Q: What does PBEsol on r2SCAN geometries give for Si_Ta in a-TaB2 (mean across local environments, one per site) (remark: not checked against measurements; a learned potential made the glass; sites were chosen for an easy hop of the host's atom)?
A: The binding energy to a neighbouring Ta vacancy (positive if they attract) is 0.23 eV and the barrier to hop into a neighbouring Ta vacancy is 0.59 eV.